DFT results

Hg2SSe in R3m, R3m order with 12% unlike pairs by r²SCAN → total energy with respect to the R3m configuration with 25% unlike-atom pairs -0.198 meV/atom
TiSiC2 in R3m, R3m order with 50% unlike pairs by RPA@r²SCAN → total energy with respect to the R3m configuration with 25% unlike-atom pairs 57.14 meV/atom
Mg2Hg2ZnTe5 in R3m, R3m order with 0% unlike pairs by r²SCAN → total energy with respect to the R3m configuration with 25% unlike-atom pairs 0.765 meV/atom